DFT results

When VZn₃ intermetallic (Cmcm, orthorhombic) is calculated with DFT (PBEsol) (remark: without LO-TO splitting), the highest phonon wavenumber at q = 0 (without LO–TO splitting) is 263 cm⁻¹. When Co1 Ni1 O2 Te2 (P4mm, tetragonal) (+2.4% equibiaxial strain in (001), other strain components zero) is calculated with DFT (r2SCAN) (remark: doubtful), the mean biaxial stress (tension positive) is -1.226 GPa. We ran PBEsol+D3 on ordered Mg₀.₂Hg₀.₂Zn₀.₆Se (R3m, rhombohedral) (using the MgHgZn₃S₅ cell parameters) and found that its calculated electronic band gap is 0.79 eV. When Ta₂Mn intermetallic (P2₁/m, monoclinic) is calculated with MACE-MPA-0 (machine-learned potential), the average volume per atom is 15.9 Å^3/atom.